Computed values

- Sr₂PuHfO₆ [C2/m]: r2SCAN+U saturation magnetization 0.32 T
- Rh₄Ir₄Pt₅ [I4/m], Mössbauer hyperfine parameters of 193Ir: r2SCAN meta-GGA δ(Ir) relative to metallic Ir 0.13 mm/s
- BaRhPt [Imma]: r2SCAN meta-GGA E_form -0.56 eV per atom
- Cs₃Pb₂I₃Cl₄ [Immm]: r2SCAN+rVV10 mean Bader charge on cesium atoms 0.87 e, mean Bader charge on lead atoms 1.17 e, mean Bader charge on iodine atoms -0.65 e, mean Bader charge on chlorine atoms -0.76 e
- Sc₃Hf₂Zn₃ [Immm]: r2SCAN meta-GGA absorption cross section per unit volume of a small sphere in water from 400 to 700 nm 15 μm²/μm³, absorption cross section per unit volume of a small sphere in water from 700 to 1350 nm 5.9 μm²/μm³
- C7H12INO [P-1]: r2SCAN+rVV10 shifted to the HSE06 gap n(0) 1.73, high-frequency relative permittivity 3.01, n at 589 nm 1.76, Δn (long-wavelength limit) 0.126, optical birefringence at 589 nm 0.143, Vd 37
- Ag₄Zn₃Ga [P4/mmm]: r2SCAN meta-GGA ε2 at 0.5 eV excluding the intraband (Drude) term 71, ε2 at 0.75 eV excluding the intraband (Drude) term 33, ε2 at 1 eV excluding the intraband (Drude) term 22, ε2 at 1.25 eV excluding the intraband (Drude) term 19, ε2 at 1.5 eV excluding the intraband (Drude) term 20, ε2 at 2 eV excluding the intraband (Drude) term 14
- Ba₂Pd [I4₁/amd]: r2SCAN meta-GGA absorption cross section per unit volume of a small sphere in water from 400 to 700 nm 33 μm²/μm³, absorption cross section per unit volume of a small sphere in water from 700 to 1350 nm 9.4 μm²/μm³
- Ca₂AgIrO₆ [P1]: r2SCAN meta-GGA elastic stiffness constant C44 35.9 GPa, elastic stiffness constant C55 38.8 GPa, elastic stiffness constant C66 48.5 GPa, elastic stiffness constant C14 16.2 GPa, elastic stiffness constant C15 -9.0 GPa, elastic stiffness constant C16 1.6 GPa
- CrSAt [Pmmn]: r2SCAN+rVV10 shifted to the HSE06 gap n(0) 3.00, high-frequency relative permittivity 8.97, n at 589 nm 3.29, Δn (long-wavelength limit) 0.249, optical birefringence at 589 nm 1.212, absorption threshold for vertical transitions at α = 1 μm⁻¹ 1.17 eV
- Fe3AsN [I4/mcm]: r2SCAN meta-GGA E_form 0.00 eV per atom
- CoHfBr₆ [P-31c]: r2SCAN+U+rVV10 highest spin moment in any atom-centred sphere 2.67 μ_B
- K₂Ag₂NpTe₄ [C2/m]: r2SCAN+rVV10 electron effective mass mn* (density of states) 5.1 m₀, effective density of states in the conduction band at 300 K 2.9e+20 per cm³, energy difference from the first conduction band to the next with the same spin 0.01 eV, valence-band hole effective mass 0.93 m₀, hole density-of-states effective mass 2.2 m₀, effective density of states in the valence band at 300 K 8.2e+19 per cm³
- TiTaMnRu [F-43m]: r2SCAN meta-GGA ε2 at 0.5 eV excluding the intraband (Drude) term 24, ε2 at 0.75 eV excluding the intraband (Drude) term 10, ε2 at 1 eV excluding the intraband (Drude) term 13, ε2 at 1.25 eV excluding the intraband (Drude) term 17, ε2 at 1.5 eV excluding the intraband (Drude) term 25, ε2 at 2 eV excluding the intraband (Drude) term 39
- RhPd₆Pt [P4/mmm]: r2SCAN meta-GGA shortest Pd–Pd distance 2.74 Å, shortest Rh–Pd distance 2.74 Å, shortest Pd–Pt distance 2.76 Å
- CaRhSi₃ [I4mm]: r2SCAN meta-GGA shortest Rh–Si distance 2.36 Å, shortest Ca–Si distance 3.07 Å